Simulation summary

* reaction Ti(HN(CH3)2)(N(CH3)2)(NH2)(Cp)* → Ti(N(CH3)2)(NH2)(Cp)* + HN(CH3)2* on N/Ti-terminated TiN(100): rev-vdW-DF2 breaking Ti-N bond distance at the TS 3.16 Å, abs(ν_imag) at the TS, rigid slab 50 1/cm, q_Bader(ads) at the TS -0.28 e, ΔE_ZPE‡ for the forward reaction -0.04 eV
* the gas-phase abstraction Sc(Me-amd)3 + H → Sc(CH3NC(CH2)NCH3)(Me-amd)2 + H2, Me-amd: N,N'-dimethylacetamidinate: transition-state theory with Eckart tunneling on PW6B95-D3(BJ)//ωB97X-D3(BJ) (remark: not checked against measurements) log10 of the high-pressure-limit rate constant (cm³ molecule⁻¹ s⁻¹) at 100 °C -13.8, log10 of the high-pressure-limit rate constant (cm³ molecule⁻¹ s⁻¹) at 200 °C -13.2, log10 of the high-pressure-limit rate constant (cm³ molecule⁻¹ s⁻¹) at 300 °C -12.7, log10 of the high-pressure-limit rate constant (cm³ molecule⁻¹ s⁻¹) at 400 °C -12.4
* cubic InP (#216), Se–vacancy defect pair (Se_P–V_In), charge -1, spin 1/2, about Cs symmetry, nucleus: P with 4 In at 2.56 to 2.57 Å, 4.05 Å from the atom with the most spin: HSE06 hybrid DFT (remark: the isotropic part lacks core polarization) A_iso(³¹P) 31.1 MHz, ³¹P anisotropic hyperfine coupling constant b (A∥ = a + 2b) 14.3 MHz
* a-GaZnO (Ga:Zn = 2:1), Ga atom (bonded to 4 O; 3.37 Å from the defect) at interstitial H (charge -1; as a hydroxyl; nearest metals Ga at 2.4 Å, Zn at 2.5 Å, Zn at 2.7 Å, Ga at 3.2 Å and Ga at 3.2 Å): LAK on r²SCAN geometries (remark: such values missed their lab check; a learned potential made the glass; metals trap two of the electrons) C_Q(⁷¹Ga) 9.7 MHz
* amorphous multicomponent oxide with In, Ga and Zn cations in a mole ratio of 2:1:1, H atom (neighbours In at 2.01 Å (which has 5 O), In at 2.25 Å (4 O), In at 2.28 Å (4 O); nearest O at 2.65 and 2.74 Å) at an O vacancy holding one H (charge 0; as H on metal; the missing O was bonded to 3 In and 1 Zn; nearest metals In at 2.0 Å, In at 2.1 Å, In at 2.4 Å, Zn at 2.5 Å and Zn at 3.5 Å): r2SCAN meta-GGA (remark: a learned potential made the glass; it may ionize in a larger cell; this form is never the stable one in HSE06) s-projected atomic spin population (PAW sphere) 0.043 electrons
* rutile SnO2 (P42/mnm), Bi on Sn's site, charge 0, spin 1/2, about D2h symmetry, nucleus: Sn with 6 O at 2.05 to 2.08 Å, 3.25 Å from the atom with the most spin, mean of 2 alike: DD-PBE0 on HSE06 geometries net spin within the atom's Voronoi cell 0.002 electrons
* hydroxylated monoclinic HfO₂(1̄11) with 2.3 terminal and 2.3 bridging OH per nm², ordered monolayer of the silanetriol C8H20O3Si (O-H* + R-Si(OH)3 → O-Si(OH)2R* + H2O, R = octyl): BEEF-vdW on rev-vdW-DF2 geometries (remark: not checked against measurements; the silanes aren't cross-linked; a small difference, which magnifies errors; at one density or more, protons moved, so the layer isn't quite the equation's product; at one density or more, includes a rearrangement of the surface) reaction energy per additional molecule as coverage goes from 2.29 to 4.58 nm⁻² (negative if favourable) -0.4 eV
* hexagonal La₂O₃, Zr–vacancy defect pair (Zr_La–V_O), charge 0, spin 1/2, on the O site with 4 La at a mean 2.39 Å, about Cs symmetry, nucleus: Zr with 4 O at 2.06 to 2.24 Å, part of the defect and with the most spin: DD-PBE0 on HSE06 geometries (remark: hardly checked against measurements for such a metal; this charge is never the stable one; the isotropic part is numerically unsure by about 3 MHz; the isotropic part lacks core polarization) isotropic hyperfine parameter a for zirconium-91 64.4 MHz